Calculated properties

* KBaP (F4̄3m), biaxial ε_∥ = +2.4%, (110) plane: AK13 (remark: doubtful) harmonic mean of the directional hole effective masses 2.041 mₑ
* Ba₂BiAsO₆ (Fm3̄m): DFT (PBEsol) (remark: doubtful) harmonic mean of the directional hole effective masses 0.739 mₑ
* Sn₂SSe₃ (P1̄): vdW-DF2 (remark: doubtful) harmonic mean of the directional hole effective masses 0.937 mₑ
* C14H8S2 (P21/c), on the lattice of C14H8Se2: rVV10 harmonic mean of the directional hole effective masses 2.669 mₑ, arithmetic mean of the Voigt and Reuss shear moduli 3.35 GPa, VRH Young's modulus 8.80 GPa, Poisson's ratio (Hill) 0.313
* SiP₂O₆F₂ (P3̄): DFT-LDA (remark: doubtful) harmonic mean of the directional hole effective masses 2.683 mₑ
* YGeTaO₆ (P312), biaxial ε_∥ = -3%, (0001) plane: DFT-LDA harmonic mean of the directional hole effective masses 1.960 mₑ
* Sr₂CuSb (Fm3̄m): r2SCAN meta-GGA harmonic mean of the directional hole effective masses 0.103 mₑ, arithmetic mean of the Voigt and Reuss shear moduli 22.99 GPa, VRH Young's modulus 57.15 GPa, C11 77.53 GPa, C12 16.85 GPa
* RaPdCl6 (R-3m): r2SCAN+rVV10 harmonic mean of the directional hole effective masses 1.462 mₑ
* LiLuNiGe (F4̄3m): optB86b-vdW harmonic mean of the directional hole effective masses 0.281 mₑ, arithmetic mean of the Voigt and Reuss shear moduli 56.74 GPa, VRH Young's modulus 142.8 GPa, C11 159.0 GPa, C12 68.62 GPa
* W₄SeTe₇ (Pm), +2.4% axial strain in the [100] direction: r2SCAN+rVV10 harmonic mean of the directional hole effective masses 1.138 mₑ, E_strained − E_unstrained 5.811 meV/atom, stress along the uniaxial loading direction (positive for tension) 3.058 GPa
* RbIBr₂ (R3̄m): HSE06 hybrid DFT (remark: doubtful) harmonic mean of the directional hole effective masses 2.112 mₑ
* Mg₂ZnS₂Se (I4mm): DFT-LDA harmonic mean of the directional hole effective masses 0.534 mₑ